DFT results

ScZr5 (P-62m) by WC (remark: doubtful: it includes the strain energy of another functional's geometry) => formation energy -0.01 eV per atom
scandium orthoniobate (I41/a, No. 88) by RPA@r2SCAN => formation energy -3.25 eV per atom
Ni3Sn-type Mn3Sn by rev-vdW-DF2 (remark: doubtful: it includes the strain energy of another functional's geometry) => formation energy 0.29 eV per atom
LaNi2Ga2 (I4/mmm, No. 139) by HSE06 hybrid DFT => formation energy -0.55 eV per atom
In2CH2 (P-3m1, No. 164) by DFT-LDA => formation energy 0.63 eV per atom
IrB2 (Pmmn) by r2SCAN meta-GGA => formation energy -0.12 eV per atom
CaZn5P4 (P-3m1, No. 164) by r2SCAN meta-GGA => formation energy -0.48 eV per atom
ordered Ga0.5Al0.5As (C2/m, No. 12) by vdW-DF-C09 => formation energy -0.21 eV per atom
PbGe2Br6 (C2/m) by rSCAN (remark: doubtful: it includes the strain energy of another functional's geometry) => formation energy -0.83 eV per atom
SnSiSe3 (R-3, No. 148) by HSE06 hybrid DFT (remark: doubtful: it includes the strain energy of another functional's geometry) => formation energy -0.25 eV per atom
ordered Mg0.2Zn0.8Te (I-4m2, No. 119) by vdW-DF2 => formation energy -0.62 eV per atom
CaWS4 (I41/a, No. 88) by AM05 (remark: doubtful: it includes the strain energy of another functional's geometry) => formation energy -0.79 eV per atom